triclinic C28H22CuN8O6 (P-1, No. 2) was studied in HSE06 hybrid DFT, where its theoretical E_g^dir equals 3.22 eV.

Within HSE06 hybrid DFT, monoclinic NbSe2I2 (C2/m, No. 12) is found to have a theoretical E_g^dir of 1.88 eV, a bandgap calculated with spin–orbit coupling (SOC) of 1.76 eV and a theoretical E_g^dir (with SOC) of 1.85 eV.